We ran GGA-PBEsol on W at the Al position in w-aluminum nitride (defect charge +1, spin magnetic moment 2 μB) and found that its on-site force constant of W (softest direction) is 16.3 eV/Å², its on-site force constant of W (intermediate direction) is 36.1 eV/Å² and its on-site force constant of W (stiffest direction) is 36.1 eV/Å².

We ran HSE06 hybrid DFT on W at the Sn position in cassiterite (tin dioxide) (charge state +2) and found that its on-site force constant of W (softest direction) is 28.6 eV/Å², its on-site force constant of W (intermediate direction) is 32.6 eV/Å² and its on-site force constant of W (stiffest direction) is 44.2 eV/Å².

We ran GGA-PBEsol on W on Ga's site in ZnInGaO4 [R3m] (ordered model, charge +3) (remark: its small supercell probably lowers the symmetry) and found that its on-site force constant of W (softest direction) is 39.0 eV/Å², its on-site force constant of W (intermediate direction) is 54.2 eV/Å² and its on-site force constant of W (stiffest direction) is 54.2 eV/Å².